First-principles data

When Al(CH3CH(CH2)CH3)2Cl on Al-terminated γ-TiAl(110) is calculated with rev-vdW-DF2 (remark: some starts fell apart, so it may be short-lived), the shortest bond from adsorbate Al to surface Al is 2.66 Å, the shortest bond from adsorbate Al to surface Ti is 2.90 Å, the shortest bond from adsorbate C to surface Al is 2.29 Å, the shortest bond from adsorbate Cl to surface Al is 2.35 Å, the longest Al-C bond length within the adsorbate is 2.17 Å and the longest C-C bond length within the adsorbate is 1.55 Å.